Computed values

DFT (r2SCAN) gives GaSbTeO6 (P312) a heat of formation of -1.12 eV/atom.